{"compound": "Cd3Hg3Se2Te4", "space_group": "P3m1, No. 156", "method": "DFT (LDA)", "remark": "doubtful: it includes the strain energy of another functional's geometry", "formation energy [eV per atom]": -0.29}